Simulation summary

With r2SCAN meta-GGA, we obtain for Ca$_2$RuIrO$_6$ (P2$_1$/c) (remark: the magnetic order is undecided) a largest atomic moment of 1.32 μB, a magnetisation of 0.31 T, a size of the spin polarisation at Fermi level of 96 % and a lead of parallel spins over the best other order of 3 meV per magnetic atom.
Calculations on Ti$_5$Ni$_3$ (Cmcm) with r2SCAN meta-GGA (remark: the magnetic order is undecided) yield a largest atomic moment of 0.40 μB, a magnetisation of 0.00 T, a size of the spin polarisation at Fermi level of 0.00 % and a lead of parallel spins over the best other order of -3 meV per magnetic atom.
With r2SCAN meta-GGA, we obtain for Sc$_7$P$_3$ (P6$_3$mc) (remark: the magnetic order is undecided) a largest atomic moment of 0.15 μB, a magnetisation of 0.06 T and a size of the spin polarisation at Fermi level of 28 %.
Calculations on VB$_2$O$_4$ (P2$_1$/c) with r2SCAN+U yield a largest atomic moment of 2.24 μB, a magnetisation of 0.00 T and a lead of parallel spins over the best other order of -11 meV per magnetic atom.
Calculations on Hf$_4$CoN$_2$ (Cmcm) with r2SCAN meta-GGA (remark: the magnetic order is undecided) yield a largest atomic moment of 0.79 μB, a magnetisation of 0.00 T, a size of the spin polarisation at Fermi level of 0.00 % and a lead of parallel spins over the best other order of -1 meV per magnetic atom.
With r2SCAN meta-GGA, we obtain for CrAsO$_4$ (Pnma) a largest atomic moment of 2.37 μB, a magnetisation of 0.00 T and a lead of parallel spins over the best other order of -1 meV per magnetic atom.
With r2SCAN meta-GGA, we obtain for Er9Fe10Ge10 (Immm) (remark: 4f moments left out) a largest atomic moment of 2.79 μB, a magnetisation of 0.00 T, a size of the spin polarisation at Fermi level of 0.00 % and a lead of parallel spins over the best other order of -57 meV per magnetic atom.
Calculations on CeMgCu$_2$ (P6$_3$/mmc) with r2SCAN meta-GGA (remark: the magnetic order is undecided) yield a largest atomic moment of 0.87 μB, a magnetisation of 0.00 T, a size of the spin polarisation at Fermi level of 0.00 % and a lead of parallel spins over the best other order of -1 meV per magnetic atom.
Calculations on Sc$_4$NiPt$_2$ (I4/mmm) with DFT (PBEsol) (remark: the magnetic order is undecided) yield a largest atomic moment of 0.33 μB, a magnetisation of 0.12 T, a size of the spin polarisation at Fermi level of 4 % and a lead of parallel spins over the best other order of 0.0 meV per magnetic atom.
Calculations on Heusler Co$_2$MnSb (Fm$\bar{3}$m) with r2SCAN meta-GGA yield a largest atomic moment of 3.60 μB, a magnetisation of 1.31 T, a size of the spin polarisation at Fermi level of 100 % and a lead of parallel spins over the best other order of 210 meV per magnetic atom.
With r2SCAN meta-GGA, we obtain for LaPd$_2$O$_4$ (I4$_1$/a) (remark: the magnetic order is undecided) a largest atomic moment of 0.12 μB, a magnetisation of 0.06 T, a size of the spin polarisation at Fermi level of 28 % and a lead of parallel spins over the best other order of 3 meV per magnetic atom.
With r2SCAN+rVV10, we obtain for HgNb$_2$Te$_4$ (P3m1) (remark: the magnetic order is undecided) a largest atomic moment of 0.63 μB, a magnetisation of 0.00 T, a size of the spin polarisation at Fermi level of 0.00 % and a lead of parallel spins over the best other order of -1 meV per magnetic atom.